Simulation summary

Formula, Space group, Theory, Result
C2H6CdCl2N10, P21/c, r²SCAN+rVV10, energy separation between the two highest valence bands 0.00 eV
Sc2PdGa3, Fmmm, DFT (r2SCAN), real relative permittivity (n² − k²) at 633 nm -2.0; imaginary permittivity ε″ at 633 nm 19
Sn2IrBa, "Cmcm, No. 63", DFT (r2SCAN), barium 5d density of states at the Fermi energy per eV per barium atom 0.36; iridium 5d density of states at the Fermi energy per eV per iridium atom 0.49; tin 5s density of states at the Fermi energy per eV per tin atom 0.043; tin 5p density of states at the Fermi energy per eV per tin atom 0.34
La2BiO5, P21/c, DFT (r2SCAN), density of states at the Fermi energy including spin-orbit interaction 0.05 per eV per atom